First-principles data

With DFT-LDA, we obtain for BiGe₂ScSe₅ [#160] a ΔE_f of -0.69 eV atom⁻¹.